DFT results

According to PBEsol, Lu2ZrO5 (C2/c) has a mean electron mass of 1.82 electron masses.
According to MS-PBEl, Cs₂TeN₂ (R-3m, No. 166) has a mean electron mass of 1.69 electron masses.
At the HSE06+D3(BJ) level, PtSn₂Se₆ (R-3, No. 148) shows a mean electron mass of 0.49 electron masses.
At the PBEsol level, BeCd₄Se₅ (I-4, No. 82) shows a mean electron mass of 0.09 electron masses.
At the r2SCAN level, Rb₂HfBrI₅ (I4mm, No. 107) (remark: doubtful) shows a mean electron mass of 1.13 electron masses.
According to r2SCAN, Sc₂B₂AlN₅ (R3m, No. 160) has a mean electron mass of 0.46 electron masses.
According to HISS, InBAl2Sb4 (I-4) (remark: doubtful) has a mean electron mass of 0.20 electron masses.
At the HSE06 level, Na2ThPbSeS3 (Pm) shows a mean electron mass of 0.77 electron masses.
According to PBEsol, NaAuI₂ (P6₃/mmc, No. 194) has a mean electron mass of 0.37 electron masses.
At the vdW-DF3-opt2 level, NaAgMgSnS₄ (I-4, No. 82) shows a mean electron mass of 0.24 electron masses.
At the GAM level, strontium yttrium oxide (Fd-3m, No. 227) shows a mean electron mass of 0.45 electron masses.
At the r2SCAN+D3(BJ) level, vacancy-ordered double perovskite cesium zirconium bromide (Fm-3m, No. 225) (remark: doubtful) shows a mean electron mass of 1.67 electron masses.
According to HSE06, SrNiCl₆ (R-3m, No. 166) (remark: doubtful: it relaxed to a cell whose proportions differ from the given one's by over 8%) has a mean electron mass of 0.60 electron masses.
At the rVV10 level, ordered Sn₀.₅Ge₀.₅TiO₃ (Pm, No. 6) (remark: doubtful) shows a mean electron mass of 2.78 electron masses.
At the WC level, MgPb₂SSe₂ (P3m1, No. 156) shows a mean electron mass of 0.24 electron masses.
At the TASK level, GeSi₆C₇ (R3m, No. 160) shows a mean electron mass of 0.38 electron masses.
According to r2SCAN, MgCu₂GeTe₄ (I-42m, No. 121) (remark: doubtful) has a mean electron mass of 0.29 electron masses.
At the sX-LDA level, ZrTeSe4 (C2/m) shows a mean electron mass of 0.14 electron masses.
According to LDA, CdSb₂PbO₆ (R3, No. 146) has a mean electron mass of 6.92 electron masses.
At the PBEsol level, Cd₄MgBeSe₅Te (Cm, No. 8) shows a mean electron mass of 0.11 electron masses.
According to LDA (VWN), Mg₂Al₂S₃Te₂ (P-3m1, No. 164) has a mean electron mass of 0.33 electron masses.
According to optB86b-vdW, orthorhombic perovskite yttrium indium oxide has a mean electron mass of 0.38 electron masses.
At the PBEsol level, Na₂BeGeS₄ (I-4, No. 82) shows a mean electron mass of 2.27 electron masses.
At the PBEsol+D3(BJ) level, AlPOTe₃ (P1, No. 1) shows a mean electron mass of 0.61 electron masses.
According to r2SCAN, calcium zirconium oxide (R-3c, No. 167) has a mean electron mass of 0.74 electron masses.
At the PBEsol level, Zn₂Ge₂P₃Bi (C2, No. 5) shows a mean electron mass of 0.06 electron masses.
According to r2SCAN, ordered Ga₂Si₀.₅Ge₀.₅Te (I-4, No. 82) has a mean electron mass of 0.16 electron masses.
According to HSE06, NaAcSbH (P-6m2) has a mean electron mass of 0.25 electron masses.
At the PBEsol level, LaAgCdP₂ (P3m1, No. 156) shows a mean electron mass of 0.35 electron masses.
At the MVS level, BaSrHf₃S₈ (Cm, No. 8) (remark: doubtful) shows a mean electron mass of 0.72 electron masses.
According to PBEsol, Ga7P6As (R3m) (remark: doubtful) has a mean electron mass of 0.30 electron masses.
According to r2SCAN+D3(BJ), BeCdGeSO3 (P1) has a mean electron mass of 0.30 electron masses.